gas-phase reaction YCl2Br → YCl2 + Br by a collision-limit estimate on CCSD(T)//PBE0-D3(BJ) (remark: not checked against measurements) -> log10 of an upper bound on the high-pressure rate constant in s⁻¹ at 200 °C -33.3, log10 of an upper bound on the high-pressure rate constant in s⁻¹ at 300 °C -24.6, log10 of an upper bound on the high-pressure rate constant in s⁻¹ at 400 °C -18.5